[revPBE] In₂MgLi (#216): volume = 24.2 Å³ per atom
[rigid-ion Morse (force field)] Sr2ZrTiO6 (P4mm) (remark: doubtful): volume = 13.3 Å³ per atom
[PBE+D3] Zn2As3I (C2/c), +1.5% uniaxial strain along [010]: volume = 23.9 Å³ per atom
[PBE] HfTiO₄ (hafnium titanate) (#119): volume = 12.9 Å³ per atom